Simulation summary

Task: estimate the RPBE//rev-vdW-DF2 result for WCl5 adsorbed on W(110) (remark: the same calculation in rev-vdW-DF2 missed its lab check on binding energies; some starts fell apart, so it may be short-lived).
Answer: harmonic free energy of adsorption at 10 Pa (200 °C) -2.16 eV, harmonic free energy of adsorption at 10 Pa (300 °C) -1.87 eV and harmonic free energy of adsorption at 10 Pa (400 °C) -1.58 eV

Q: What does rev-vdW-DF2 give for cyclo[C(CHCH2)CHCHCHCHCH] adsorbed on Mo(111) (remark: this method missed its lab check on binding energies)?
A: The harmonic free energy of adsorption at 10 Pa (200 °C) is -1.81 eV, the harmonic free energy of adsorption at 10 Pa (300 °C) is -1.50 eV and the harmonic free energy of adsorption at 10 Pa (400 °C) is -1.20 eV.

Q: What does rev-vdW-DF2 give for ZnF2 adsorbed on Rh(111) (remark: this method missed its lab check on binding energies; some starts fell apart, so it may be short-lived)?
A: The harmonic free energy of adsorption at 10 Pa (200 °C) is -0.24 eV, the harmonic free energy of adsorption at 10 Pa (300 °C) is -0.03 eV and the harmonic free energy of adsorption at 10 Pa (400 °C) is 0.17 eV.

Task: estimate the rev-vdW-DF2 result for Si2H6 adsorbed on Si-terminated C54-TiSi2(111) (remark: this method missed its lab check on binding energies; some starts fell apart, so it may be short-lived).
Answer: harmonic free energy of adsorption at 10 Pa (200 °C) 0.57 eV, harmonic free energy of adsorption at 10 Pa (300 °C) 0.81 eV and harmonic free energy of adsorption at 10 Pa (400 °C) 1.05 eV

Task: estimate the r2SCAN+rVV10//rev-vdW-DF2 result for the RuOF3/Ru(0001) adsorption system (remark: the same calculation in rev-vdW-DF2 missed its lab check on binding energies).
Answer: harmonic free energy of adsorption at 10 Pa (200 °C) -3.64 eV, harmonic free energy of adsorption at 10 Pa (300 °C) -3.34 eV and harmonic free energy of adsorption at 10 Pa (400 °C) -3.05 eV

Q: What does rev-vdW-DF2 give for CH3I on the Co/Si-terminated (110) surface of CoSi2 (remark: this method missed its lab check on binding energies)?
A: The harmonic free energy of adsorption at 10 Pa (200 °C) is 0.31 eV, the harmonic free energy of adsorption at 10 Pa (300 °C) is 0.53 eV and the harmonic free energy of adsorption at 10 Pa (400 °C) is 0.75 eV.

Q: What does rev-vdW-DF2 give for SiH3OC(CH3)(CHC(CH3)(O)) adsorbed on Ir(211) (remark: this method missed its lab check on binding energies; a lower, chelated state may have been missed; some starts fell apart, so it may be short-lived)?
A: The harmonic free energy of adsorption at 10 Pa (200 °C) is -1.35 eV, the harmonic free energy of adsorption at 10 Pa (300 °C) is -1.04 eV and the harmonic free energy of adsorption at 10 Pa (400 °C) is -0.74 eV.

Task: estimate the r2SCAN+rVV10//rev-vdW-DF2 result for Mo((CH3)3CN)2(N(CH3)2)2 adsorbed on Si-terminated hexagonal MoSi2(10-11) (remark: the same calculation in rev-vdW-DF2 missed its lab check on binding energies; some starts fell apart, so it may be short-lived).
Answer: harmonic free energy of adsorption at 10 Pa (200 °C) -0.76 eV, harmonic free energy of adsorption at 10 Pa (300 °C) -0.35 eV and harmonic free energy of adsorption at 10 Pa (400 °C) 0.05 eV

Q: What does rev-vdW-DF2 give for atomic I adsorbed on Si-terminated ZrSi2(021) (axes c < a < b) (remark: this method missed its lab check on binding energies)?
A: The harmonic free energy of adsorption at 10 Pa (200 °C) is -2.02 eV, the harmonic free energy of adsorption at 10 Pa (300 °C) is -1.81 eV and the harmonic free energy of adsorption at 10 Pa (400 °C) is -1.61 eV.

Q: What does r2SCAN+rVV10//rev-vdW-DF2 give for NiCl2 adsorbed on Al/Ni-terminated NiAl(110) (remark: the same calculation in rev-vdW-DF2 missed its lab check on binding energies)?
A: The harmonic free energy of adsorption at 10 Pa (200 °C) is -1.50 eV, the harmonic free energy of adsorption at 10 Pa (300 °C) is -1.24 eV and the harmonic free energy of adsorption at 10 Pa (400 °C) is -0.99 eV.

Q: What does rev-vdW-DF2 give for AlH2F on the Al/Co-terminated (110) surface of CoAl (remark: this method missed its lab check on binding energies)?
A: The harmonic free energy of adsorption at 10 Pa (200 °C) is -2.26 eV, the harmonic free energy of adsorption at 10 Pa (300 °C) is -2.03 eV and the harmonic free energy of adsorption at 10 Pa (400 °C) is -1.79 eV.

Q: What does optB88-vdW//rev-vdW-DF2 give for the CH3NC(CH3)NCO/Cu(111) adsorption system (remark: the same calculation in rev-vdW-DF2 missed its lab check on binding energies)?
A: The harmonic free energy of adsorption at 10 Pa (200 °C) is 0.14 eV, the harmonic free energy of adsorption at 10 Pa (300 °C) is 0.43 eV and the harmonic free energy of adsorption at 10 Pa (400 °C) is 0.72 eV.

Task: estimate the r2SCAN+rVV10//rev-vdW-DF2 result for Al(C2H5)2Cl adsorbed on Al-terminated Al3Ti(110) (remark: the same calculation in rev-vdW-DF2 missed its lab check on binding energies; some starts fell apart, so it may be short-lived).
Answer: harmonic free energy of adsorption at 10 Pa (200 °C) 0.02 eV, harmonic free energy of adsorption at 10 Pa (300 °C) 0.29 eV and harmonic free energy of adsorption at 10 Pa (400 °C) 0.56 eV